formula, space group, theory, ΔEf [eV atom⁻¹]
monoclinic CrB₂F₈, C2/m, r2SCAN+U+rVV10, -2.92
trigonal intermetallic Y₃CuAu₂, P3̄m1, r²SCAN, -0.69
trigonal Ac₄O₂Se₃F₂, P3̄m1, r²SCAN, -3.39
NpAsTe, P21/m, r2SCAN+rVV10, -1.14
tetragonal palladium gold antimonide (Pd₇AuSb₂), I4/mmm, r²SCAN, -0.29
NaZn2BO4, I-42m, r²SCAN, -2.00
monoclinic Ag₃OF₂, C2/m, r²SCAN, -0.78
tetragonal yttrium cobalt copper silicide (YCoCuSi₂), I4̄m2, r²SCAN, -0.65
Y2IrIn8, P4/mmm, r²SCAN, -0.50
La12Mn3Al4Se28, P1, r2SCAN+rVV10, -1.87
tetragonal intermetallic La₂PtCu₃Al₄, P4̄m2, r²SCAN, -0.60
monoclinic Rb₃Fr₂AtO₆, C2/m, r²SCAN, -1.18